| Formula | Space group | System | Theory | Result |
|---|---|---|---|---|
| Ba1 Nb1 O6 Sr1 Ti1 | P4mm | ε_biax = -2.4% in the (001) plane | PBEsol | lattice constant a 3.905 Å; lattice constant c 8.110 Å; density 6.199 g/cm³; mean distance to the nearest neighbour 2.120 Å; shortest distance from O to its first shell of neighbours 1.953 Å; longest distance from O to its first shell of neighbours 2.069 Å |
| Al3 Ir1 Ru4 Ti2 | P4mm | -2.4% biaxial strain in (001), no Poisson relaxation | SevenNet-0 (machine-learned potential) | energy relative to the unstrained cell 25.05 meV/atom; mean in-plane stress, positive in tension -13.03 GPa |